First-principles data

DFT-HSE06 predicts that a magnesium atom occupying a sodium lattice site (next to 8 Na) in Na$_{5}$Li$_{3}$ (Im$\bar{3}$m) (sublattice concentration 1/20) has a mean density of states in a window of roughly ±0.4 eV centred on E$_{F}$ of 0.440 states/eV per atom. optB88-vdW predicts that an indium atom occupying a germanium lattice site (5-fold site) in Ba$_{2}$MgAu$_{4}$Ge$_{3}$ (C222) (sublattice concentration 1/9) has a mean density of states in a window of roughly ±0.4 eV centred on E$_{F}$ of 0.450 states/eV per atom. MACE-MPA-0 (machine-learned potential) predicts that Sn substituting for In (site 1 of 4) in In8P7As (Pmmm) (1 in 16) has a substitution energy E$_{sub}$ of -0.12 eV. DFT-r2SCAN gives FePd$_{3}$Cu (Cmcm) a V/N of 13.8 Å³ per atom. HISS predicts that Cd$_{5}$S$_{2}$Se$_{2}$Te (010) (Cm) (8.6-Å-thick slab) has a calculated minimum direct energy gap of 2.718 eV. MS0 gives Pt$_{2}$In$_{3}$ (P$\bar{3}$m1) (remark: doubtful: it includes the strain energy of another functional's geometry) an E$_{form}$ of -0.54 eV/atom. DFT-r2SCAN gives a tellurium atom occupying a selenium lattice site in Mg$_{6}$S$_{5}$Se (C2/m) (sublattice concentration 1/6) a substitution energy E$_{sub}$ of 1.58 eV. PET-OMat-S (machine-learned potential) predicts that Au$_{6}$Ag$_{5}$Ge (001) (Immm) (18.3-Å-thick slab) has a surface energy γ of 0.86 J/m^2. DFT (LDA) predicts that Pb substituting for Tl (site 1 of 2) in RbScTl2I6 (R3) (1 in 6) (remark: doubtful) has a total magnetization of the cell of 0.999 Bohr magnetons. GAM gives Hf$_{2}$ZrC$_{2}$N (11$\bar{2}$0) (P$\bar{3}$m1) (9.8-Å-thick slab) a mean density of states in a window of roughly ±0.2 eV centred on E$_{F}$ of 0.320 states/eV per atom. DFT-HSE06 predicts that TiSnPt$_{2}$Se$_{8}$ (P$\bar{1}$) has a mean density of states in a window of roughly ±0.4 eV centred on E$_{F}$ of 0.146 states/eV per atom. HISS+SOC predicts that HfTaGe (101) (P4/nmm) (10.2-Å-thick slab) has a mean density of states in a window of roughly ±0.2 eV centred on E$_{F}$ of 0.591 states/eV per atom.